When the reaction PH3(g) → PH2* + H* (dissociative adsorption) at the two atoms of one dimer (bare Si and bare Si) on clean Si(001)-(2×1) under −1.5% biaxial strain (in-plane supercell area 2.29 nm²) is calculated with transition-state theory on rev-vdW-DF2//r2SCAN+rVV10 (remark: r2SCAN+rVV10 missed its lab check on barriers), the log10 of the rate of crossing the barrier in s⁻¹ (from the gas at 1 Torr, per free site, 600 °C) is 4.5, the log10 of the rate of crossing the barrier in s⁻¹ (from the gas at 1 Torr, per free site, 800 °C) is 4.1, the log10 of the rate of crossing the barrier in s⁻¹ (from the gas at 1 Torr, per free site, 1000 °C) is 3.9, the log10 of the rate constant of crossing the barrier in s⁻¹ (from the adsorbed state, 400 °C) is 7.8, the log10 of the rate constant of crossing the barrier in s⁻¹ (from the adsorbed state, 600 °C) is 8.9 and the log10 of the rate constant of crossing the barrier in s⁻¹ (from the adsorbed state, 800 °C) is 9.6.